DFT results

Zn2SeTe (#156), sulfur on the tellurium site (site 3 of 4), 1 in 12 by r2SCAN+rVV10 => substitutional energy -0.98 eV
Sc3MnAl3Si2 (#157), tin on the silicon site, 1 in 6 by optB88-vdW (remark: not the ground state) => density of states within about 0.4 eV of the Fermi energy 0.533 states/eV per atom, spin polarisation of the electronic states near the Fermi level -42.72 %, cell spin magnetic moment 4.186 Bohr magnetons, maximum spin magnetic moment on a single atom 1.689 Bohr magnetons
Au9CuIn2 (#123), platinum on the gold site (site 3 of 4), 1 in 18 by r²SCAN => lattice constant a 4.094 Å, lattice parameter c 12.53 Å, ⟨dNN⟩ (dopant site, 12-fold coordination) 2.932 Å, relative change in volume per atom -0.781 %
CrB-type YGe(110) surface, 7.9 Å film by PBEsol => density of states within about 0.2 eV of the Fermi energy 0.830 states/eV per atom
Cs2Sr2AsBi (#99), tin on the bismuth site, 1 in 4 by PBEsol => substitutional energy 1.51 eV
LaRh2P2(100) surface (#139), 4.1 Å film by r2SCAN+SOC => density of states within about 0.2 eV of the Fermi energy 0.931 states/eV per atom
Ta2AuAl (P4mm), (110) surface, 8.0 Å film by WC => work function Φ 4.21 eV
Sc8P3S4O (#166), arsenic on the phosphorus site, 1 in 6 by rev-vdW-DF2 => density of states within about 0.4 eV of the Fermi energy 0.414 states/eV per atom
SrZnO2 (#152), neutral oxygen vacancy, 36-atom cell, from the pure elements by r²SCAN => formation energy 4.60 eV
RaPdO3 (P63mc), Cu substituting for Pd, 1 in 6 by HSE06 (remark: doubtful: the cell's symmetry or starting geometry may have kept it from a lower structure) => calculated largest gap near EF 1.255 eV, calculated energy gap between occupied and unoccupied states 1.021 eV
Rh2NiInB (#123), neutral indium vacancy, 30-atom cell, from the pure elements by PBEsol => formation energy 4.00 eV
Ti2RhSi2(100) surface (#12), 8.6 Å film by HSE06 => calculated bandgap 0.00 eV
Ca2MnWN4 (#31), neutral calcium antisite on the manganese site, 32-atom cell by EV93 => cell spin magnetic moment 5 Bohr magnetons, maximum spin magnetic moment on a single atom 4.201 Bohr magnetons
Cd2Zn5HgS2Te6 (#38) by PBEsol (remark: doubtful) => orientationally averaged effective hole mass (harmonic average) 0.169 m₀
TiIr (#63) by PBEsol => density of states within about 0.4 eV of the Fermi energy 0.788 states/eV per atom, Hill shear modulus 87.12 GPa, Young's modulus (Voigt–Reuss–Hill average) 233.9 GPa, νH 0.343, polycrystalline longitudinal elastic wave velocity vl 5.162 km s⁻¹, aggregate shear-wave velocity VS 2.525 km s⁻¹
WCu4Al3(110) surface (#123), 5.8 Å film by HSEsol => work function Φ 4.53 eV
CaF2-type PtAl2, copper on the aluminum site, 1 in 16 by MACE-MPA-0 (machine-learned potential) => substitutional energy 1.41 eV
Na3LiAu4Br8 (#166) by HSE06 => calculated bandgap 4.06 eV
CrSn4Se8 (R-3m) by HSE06 => maximum spin magnetic moment on a single atom 3.164 Bohr magnetons
InCrO2(11-20) surface (#166), 6.0 Å film by r²SCAN => E_vac − E_VBM 3.99 eV
Si2GeSn (#10) by r2SCAN+rVV10 => volume 24.0 Å3/atom
Cd3AlGa2Bi3Te3 (Cm) by HISS => volume 32.9 Å3/atom
In3Ga2As4Sb(010) surface (#8), 8.5 Å film by HISS => calculated direct band gap 1.848 eV
Sn4GeS4Se6 (#8) by r2SCAN+D3(BJ) => lattice constant a 22.90 Å, unit-cell edge length b 3.717 Å, lattice parameter c 8.865 Å, density 5.208 g cm⁻³, mean nearest-neighbour (NN) spacing 2.580 Å, conventional-cell β 103.8 deg